Formula & System & Theory & Remark & Energy relative to the polar Pca21 film [meV per formula unit] \\
\hline
P21/c phase of HfO2 & clamped to the polar phase's (001) plane at -1% biaxial strain, in its own lowest orientation & LDA & not checked against measurements & -41.6 \\